DFT results

## RbGaBr$_6$ in P1, triclinic
PBEsol results
Debye temperature from elastic constants: 81.69 K